First-principles data

GGA-PBEsol run on cubic As₃Li₄PZn₄ [P4̄3m] (remark: doubtful) finished: static dielectric constant = 17.3
r²SCAN run on tetragonal Rh₂Si₂Y [I4/mmm] finished: resistivity times mean free path, ρλ (along c) = 11.34 10⁻¹⁶ Ω m²